Q: What does DFT (r2SCAN) give for Mg3ZnSe4 in Amm2 (under biaxial strain of -2% in the (010) plane) (remark: without LO-TO splitting)?
A: The ω_max(Γ) is 325 1/cm.

Q: What does r²SCAN+rVV10 give for WMo2O8 in P-3m1?
A: The a is 5.637 Å, the cell parameter along the c axis is 6.020 Å, the theoretical density is 5.049 g/cm³ and the mean nearest-neighbour distance is 1.787 Å.

Task: estimate the r²SCAN+SOC result for ZrHfZn in I4mm.
Answer: near-Fermi-level density of states (DOS, window half-width ≈ 0.2 eV) 0.751 states/eV per atom and average Fermi velocity 3.726 10⁵ m/s

Task: estimate the PET-OMAD-S (machine-learned potential) result for Ta2W in I4/mmm.
Answer: mean atomic volume 17.0 Å3/atom

Task: estimate the DFT (r2SCAN) result for TiMoN in Imma.
Answer: ΔE_f -0.91 eV/atom

Task: estimate the DFT (r2SCAN) result for Cs4TlCl5 in I4 (-2.4% uniaxial strain along [100]).
Answer: cell parameter along the c axis 6.970 Å, theoretical density 3.734 g/cm³, mean nearest-neighbour distance 3.270 Å, shortest Tl–neighbor distance in the first coordination shell 2.974 Å, maximum distance from Tl to its first-shell neighbors 3.289 Å and mean ε_trans 0.689 %

Q: What does PET-OMAD-S (machine-learned potential) give for Mo6GaGe in Pm-3?
A: The B_0 is 232 GPa.

Q: What does r²SCAN+rVV10 give for V3ZnC2 in P6_3/mmc?
A: The ΔE_f is -0.54 eV/atom.

Task: estimate the AM05 result for Fe3RuPt8 in C2/m (remark: not the ground state).
Answer: near-Fermi-level density of states (DOS, window half-width ≈ 0.4 eV) 0.937 states/eV per atom, electron spin polarization in an energy window around E_F -1.84 % and largest local spin magnetic moment μ_spin 2.940 Bohr magnetons

Q: What does DFT (PBEsol) give for Mg2HgZnTe4 in Pmm2 (remark: without LO-TO splitting)?
A: The ω_max(Γ) is 261 1/cm.

Q: What does DFT (PBEsol) give for Ru3Zr2Si in P-3m1?
A: The speed of sound (shear waves, polycrystal) is 3.228 km s⁻¹ and the Debye temperature Θ_D from the average sound velocity is 432.3 K.

Task: estimate the DFT (PBEsol) result for ScAl3O6 in P-6m2.
Answer: average electron effective mass 0.68 m0